{"compound": "TiCuGe", "space_group": "P6₃mc, #186", "system": "(11-20) surface, d_slab = 8.1 Å", "method": "DFT (PBEsol)", "electronic density of states near the Fermi level (within about 0.2 eV) [states/eV per atom]": 0.733}
{"compound": "YCoSi", "space_group": "P4/nmm", "system": "neutral Si-on-Co antisite, 24-atom cell, from the pure elements", "method": "DFT (r2SCAN)", "remark": "doubtful", "formation energy E_f [eV]": 0.72}
{"compound": "LiBaBO3", "space_group": "P21/c", "system": "Zn substituting for B, 25% Zn", "method": "DFT (r2SCAN)", "total magnetic moment per cell [μB]": 1, "maximum local spin moment [μB]": 0.329}
{"compound": "NbW3Mo2", "space_group": "P4/mmm", "system": "neutral Mo vacancy, 24-atom cell, from the pure elements", "method": "PET-OMat-S (machine-learned potential)", "formation energy E_f [eV]": 3.39}
{"compound": "AlCr₅", "space_group": "P4/mmm, #123", "system": "(110) surface, d_slab = 4.1 Å", "method": "DFT (PBEsol)", "electronic density of states near the Fermi level (within about 0.2 eV) [states/eV per atom]": 1.099, "maximum local spin moment [μB]": 0.000}
{"compound": "NiPd₆Co₂", "space_group": "Fmmm, #69", "system": "(100) surface, d_slab = 5.7 Å", "method": "DFT (r2SCAN)", "computed E_g [eV]": 0.00}
{"compound": "Sc2WRh9", "space_group": "P4/mmm", "method": "DFT (PBEsol)", "electronic density of states near the Fermi level (within about 0.4 eV) [states/eV per atom]": 0.872}
{"compound": "GaSrSb", "space_group": "Pnma, #62", "system": "(010) surface, d_slab = 9.7 Å", "method": "hybrid DFT (HSE06)", "computed minimum direct band gap [eV]": 0.227}
{"compound": "AgPdLa₂Ge₂", "space_group": "P-6m2, #187", "system": "neutral Va_Pd, supercell of 24 atoms", "method": "r2SCAN+SOC", "electronic density of states near the Fermi level (within about 0.4 eV) [states/eV per atom]": 0.549}
{"compound": "GaCuPdHf", "space_group": "F-43m, #216", "system": "(110) surface, d_slab = 8.8 Å", "method": "r2SCAN+SOC", "workfunction [eV]": 4.35}
{"compound": "ordered PbSnS₁.₅Se₀.₅", "space_group": "P4mm, #99", "system": "(110) surface, d_slab = 5.9 Å", "method": "DFT (r2SCAN)", "valence band maximum below the vacuum level [eV]": 4.59}
{"compound": "ordered Sc₀.₄In₀.₄Ga₀.₂N", "space_group": "R-3m, #166", "system": "neutral Ga_Sc, supercell of 30 atoms", "method": "hybrid DFT (HSE06)", "computed largest E_g near the Fermi energy [eV]": 2.701, "computed energy gap between occupied and unoccupied states [eV]": 2.701}
{"compound": "InCdZnCuS₄", "space_group": "I-4, #82", "method": "PET-OMat-S (machine-learned potential)", "polycrystalline shear wave velocity [km/s]": 2.363, "Debye temperature from elastic wave velocities [K]": 279.9}
{"compound": "Ni₅As", "space_group": "C2/m, #12", "system": "(110) surface, d_slab = 4.1 Å", "method": "DFT (PBEsol)", "workfunction [eV]": 5.01}
{"compound": "VTi₃C₂", "space_group": "P6₃/mmc, #194", "system": "neutral Nᵢ, supercell of 48 atoms", "method": "r2SCAN+rVV10", "remark": "doubtful: the cells may differ in a second way, such as a distortion that only some of them made, so their differences needn't come from the stated change", "electronic density of states near the Fermi level (within about 0.4 eV) [states/eV per atom]": 0.606}
{"compound": "Ti₃Ba₃PO₈", "space_group": "P1, #1", "system": "middle impurity pair", "method": "r2SCAN+SOC", "computed largest E_g near the Fermi energy [eV]": 0.861, "computed energy gap between occupied and unoccupied states [eV]": 0.861}